FeCo3 [P63/mmc] by r²SCAN => atomic volume 11.0 Å³/atom
TlScSnS<sub>3</sub> [P3m1, trigonal] by r²SCAN => theoretical density 5.26 g cm⁻³, energy above the convex hull of competing phases 55 meV per atom, cohesive energy (E<sub>coh</sub>) 4.21 eV per atom